DFT results

## an intermediate of the gas-phase ligand exchange WH(O)Cl3 + BH3 → WH2(O)Cl2 + BH2Cl, singlet, with both the old and the new bonds
r2SCAN-D4//ωB97X-D3(BJ) results
remark: not checked against measurements
enthalpy at 298 K with respect to the infinitely separated reactants: -67.4 kJ/mol